Calculated properties

PBE force theorem, Monte Carlo gives monoclinic LiCrSnSe4 (space group P2/m, No. 10) (transition: Néel) a force-theorem Neel temperature of 85 K.